Computed values

substitutional Zn on the Rh site 0.8 Å below the Si-terminated (011) surface of MnP-type RhSi, indices refer to a cell with b < a < c by RPBE on rescaled rev-vdW-DF2 geometries (remark: the same calculation in rev-vdW-DF2 missed its lab check on pure metals) → Zn-for-Rh substitution energy vs. solid zinc and rhodium 1.48 eV, segregation energy relative to the equivalent site 3.3 Å below the surface (negative if this site is favored) -0.37 eV
Si_Ru in Ru(0001) (site depth 4.2 Å) by BEEF-vdW on rescaled rev-vdW-DF2 geometries (remark: the same calculation in rev-vdW-DF2 missed its lab check on pure metals) → Si-for-Ru substitution energy vs. solid silicon and ruthenium -0.36 eV